- Sc2ZnCdSn2 (Amm2): PET-MAD-S 1.6 (machine-learned potential) (remark: doubtful: the cell and its end members may not have kept one structure) ScZnSn–ScCdSn mixing energy (P63/mmc endmembers as reference) 22.42 meV per atom